Crystal  Symmetry  Method  Remark  Excess enthalpy over a mechanical mixture of P4̄2m Hf₃ZrO₈ and P4̄2m Ti₃ZrO₈ [meV per atom]
Hf2 O8 Ti1 Zr1  P4̄2m, No. 111  PBEsol+U  doubtful: the cell and its end members may not have kept one structure  -24.54